Co3 Mg1 O13 P3 in #2 / r2SCAN+U / P–O nearest-neighbor distance 1.50 Å / Co–O nearest-neighbor distance 1.80 Å / Mg–O nearest-neighbor distance 2.02 Å
Ca1 Na1 O4 Pa1 in #74 / r2SCAN / Pa–O nearest-neighbor distance 2.08 Å / Ca–O nearest-neighbor distance 2.35 Å / Na–O nearest-neighbor distance 2.40 Å
Ce1 Cu4 Hg1 in #216 / r2SCAN / smallest copper–copper separation d_min 2.53 Å / Cu–Hg nearest-neighbor distance 2.99 Å / Ce–Cu nearest-neighbor distance 3.00 Å
Ag1 Al1 O6 Si2 in #15 / r2SCAN / Si–O nearest-neighbor distance 1.59 Å / Al–O nearest-neighbor distance 1.72 Å / Ag–O nearest-neighbor distance 2.23 Å